{"compound": "tetragonal W4Rh", "space_group": "I4/mmm", "method": "PBEsol", "electronic density of states near the Fermi level (within about 0.2 eV) [states/eV per atom]": 1.301, "G_VRH [GPa]": 79.00, "VRH Young's modulus [GPa]": 218.1, "elastic constant C11 [GPa]": 368.9, "elastic constant C12 [GPa]": 285.8, "elastic constant C13 [GPa]": 267.1}
{"compound": "tetragonal ordered LaP0.5Sb0.5", "space_group": "P4/mmm", "method": "r2SCAN", "electronic density of states near the Fermi level (within about 0.2 eV) [states/eV per atom]": 0.055}
{"compound": "Mn2OsSi", "space_group": "Pmmm", "system": "-1.2% biaxial strain in the (100) plane", "method": "OFR2", "remark": "doubtful", "electronic density of states near the Fermi level (within about 0.2 eV) [states/eV per atom]": 0.486, "Fermi-surface average of vF [10⁵ m/s]": 2.674, "spin polarisation in the vicinity of the Fermi level [%]": 91.19, "largest on-site spin moment [μ_B]": 2.805, "strain-induced change in total energy [meV/atom]": 4.597, "mean biaxial stress (tension positive) [GPa]": -4.785}
{"compound": "monoclinic Rh3NiGa2", "space_group": "P2/m", "system": "lattice fixed to that of Rh3PtGa2", "method": "LDA", "electronic density of states near the Fermi level (within about 0.2 eV) [states/eV per atom]": 1.025, "largest on-site spin moment [μ_B]": 0.000}
{"compound": "Mg2ZrN2", "space_group": "P-3m1", "system": "-1% uniaxial strain along [0001]", "method": "rSCAN", "electronic density of states near the Fermi level (within about 0.2 eV) [states/eV per atom]": 0.234, "strain-induced change in total energy [meV/atom]": 0.969, "stress along the uniaxial loading direction (positive for tension) [GPa]": -2.245}
{"compound": "tetragonal YMn2Ga2", "space_group": "I4/mmm", "method": "PBEsol", "remark": "not the ground state", "electronic density of states near the Fermi level (within about 0.2 eV) [states/eV per atom]": 0.841, "spin polarisation in the vicinity of the Fermi level [%]": -29.65, "G_VRH [GPa]": 41.20, "VRH Young's modulus [GPa]": 108.5, "elastic constant C11 [GPa]": 113.4, "elastic constant C12 [GPa]": 93.13}
{"compound": "ZnCrO3", "space_group": "R-3", "method": "GAM", "electronic density of states near the Fermi level (within about 0.2 eV) [states/eV per atom]": 0.621, "spin polarisation in the vicinity of the Fermi level [%]": 100, "largest on-site spin moment [μ_B]": 2.365}
{"compound": "trigonal Hf2Ti3N4", "space_group": "P-3m1", "method": "r2SCAN", "electronic density of states near the Fermi level (within about 0.2 eV) [states/eV per atom]": 0.420}
{"compound": "orthorhombic Ru2C", "space_group": "Pnnm", "system": "lattice fixed to that of Co2C", "method": "HSE06", "electronic density of states near the Fermi level (within about 0.2 eV) [states/eV per atom]": 0.586}
{"compound": "Lu2Zn2Al4SiGe", "space_group": "Amm2", "method": "HISS", "electronic density of states near the Fermi level (within about 0.2 eV) [states/eV per atom]": 0.412}
{"compound": "NiTi", "space_group": "P21/m", "system": "-2% uniaxial strain along [100]", "method": "HISS", "electronic density of states near the Fermi level (within about 0.2 eV) [states/eV per atom]": 0.216, "Fermi-surface average of vF [10⁵ m/s]": 4.372, "strain-induced change in total energy [meV/atom]": 3.177, "stress along the uniaxial loading direction (positive for tension) [GPa]": -4.240}
{"compound": "trigonal ordered Mg1.5Zn0.5CuSi", "space_group": "P3m1", "system": "lattice fixed to that of Mg3Ir2ZnSi2", "method": "HISS+SOC", "electronic density of states near the Fermi level (within about 0.2 eV) [states/eV per atom]": 0.248}
{"compound": "TiSnPtSe6", "space_group": "P3m1", "method": "rev-vdW-DF2", "electronic density of states near the Fermi level (within about 0.2 eV) [states/eV per atom]": 0.234}
{"compound": "MgRuRhSi", "space_group": "F-43m", "method": "LDA", "electronic density of states near the Fermi level (within about 0.2 eV) [states/eV per atom]": 0.309, "Fermi-surface average of vF [10⁵ m/s]": 7.443}
{"compound": "orthorhombic MgCuAl", "space_group": "Imma", "method": "HISS", "electronic density of states near the Fermi level (within about 0.2 eV) [states/eV per atom]": 0.180}
{"compound": "cubic Ba2Sb", "space_group": "Fm-3m", "system": "lattice fixed to that of Ba2As", "method": "rSCAN", "electronic density of states near the Fermi level (within about 0.2 eV) [states/eV per atom]": 0.671, "Fermi-surface average of vF [10⁵ m/s]": 3.726}
{"compound": "tetragonal TaRuAl", "space_group": "I4mm", "system": "lattice fixed to that of MoRuAl", "method": "PBEsol", "electronic density of states near the Fermi level (within about 0.2 eV) [states/eV per atom]": 0.632, "Fermi-surface average of vF [10⁵ m/s]": 3.077, "unscreened plasma energy averaged over polarisation directions [eV]": 3.756, "ħω_p,ab [eV]": 3.743, "unscreened plasma frequency along c [eV]": 3.784, "product of resistivity and electron mean free path, averaged over directions [10⁻¹⁶ Ω m²]": 11.90}
{"compound": "rhombohedral VPbO2", "space_group": "R-3m", "system": "uniaxial [1-100] strain of +1%", "method": "r2SCAN", "electronic density of states near the Fermi level (within about 0.2 eV) [states/eV per atom]": 0.469, "Fermi-surface average of vF [10⁵ m/s]": 3.424, "spin polarisation in the vicinity of the Fermi level [%]": 84.63, "largest on-site spin moment [μ_B]": 1.599, "strain-induced change in total energy [meV/atom]": -12.46, "stress along the uniaxial loading direction (positive for tension) [GPa]": -4.383}
{"compound": "tetragonal SrMgPt2Al", "space_group": "I-4m2", "system": "lattice fixed to that of CaMgPt2Al", "method": "HSE06", "electronic density of states near the Fermi level (within about 0.2 eV) [states/eV per atom]": 0.334}
{"compound": "tetragonal LaRh2GeP", "space_group": "I4mm", "method": "PBEsol", "electronic density of states near the Fermi level (within about 0.2 eV) [states/eV per atom]": 0.600, "G_VRH [GPa]": 78.22, "VRH Young's modulus [GPa]": 198.8, "elastic constant C11 [GPa]": 238.9, "elastic constant C12 [GPa]": 97.73, "elastic constant C13 [GPa]": 109.1}
{"compound": "Cd4S3Se", "space_group": "I4/mmm", "method": "LDA", "electronic density of states near the Fermi level (within about 0.2 eV) [states/eV per atom]": 0.229}
{"compound": "tetragonal VPd3Cu2", "space_group": "P4/mmm", "method": "MS-PBEl", "electronic density of states near the Fermi level (within about 0.2 eV) [states/eV per atom]": 0.732}
{"compound": "rhombohedral Ir2Cu2Ni", "space_group": "R-3m", "method": "optB88-vdW", "electronic density of states near the Fermi level (within about 0.2 eV) [states/eV per atom]": 0.932, "largest on-site spin moment [μ_B]": 0.084}
{"compound": "tetragonal ScTiInAl", "space_group": "I4/mmm", "method": "PBEsol", "electronic density of states near the Fermi level (within about 0.2 eV) [states/eV per atom]": 0.804, "spin polarisation in the vicinity of the Fermi level [%]": -6.70, "G_VRH [GPa]": 57.20, "VRH Young's modulus [GPa]": 141.8, "elastic constant C11 [GPa]": 147.1, "elastic constant C12 [GPa]": 56.91}